{"formula": "Ca-Rh-Zn compound Ca2RhZn", "sg": "#11", "xc": "r2SCAN", "elastic tensor component C46 [GPa]": 2.0}
{"formula": "indium neptunium bromide (InNpBr4)", "sg": "#15", "xc": "r2SCAN+U", "formation energy relative to the convex hull [meV per atom]": 47, "crystallographic density Dx [g/cc]": 4.90}
{"formula": "O7P2V", "sg": "#2", "xc": "r2SCAN+U", "elastic tensor component C45 [GPa]": 5.7, "elastic tensor component C46 [GPa]": 4.1, "elastic tensor component C56 [GPa]": -20.2}
{"formula": "Ca3MgZn3", "sg": "P21/m", "xc": "r2SCAN", "interband imaginary permittivity ε″ at 3 eV": 3.3, "interband imaginary permittivity ε″ at 5 eV": 4.2}
{"formula": "cesium rubidium indium iodide (Cs3Rb2InI6)", "sg": "#12", "xc": "r2SCAN+rVV10", "magnitude of e²qQ/h at the In site [MHz]": 6.82, "highest-frequency In NQR line [MHz]": 1.13}
{"formula": "strontium aluminum silicide (SrAlSi)", "sg": "#109", "xc": "r2SCAN", "shortest Al–Si bond length [Å]": 2.47, "shortest Sr–Si bond length [Å]": 3.32}
{"formula": "silver scandium tin sulfide (AgScSnS3)", "sg": "#62", "xc": "r2SCAN", "shortest Ag–S bond length [Å]": 2.47, "shortest Sc–S bond length [Å]": 2.55, "shortest Sn–S bond length [Å]": 2.60}
{"formula": "scandium cobalt boride (Sc3Co5B2)", "sg": "#127", "xc": "r2SCAN", "E_f [eV per atom]": -0.41}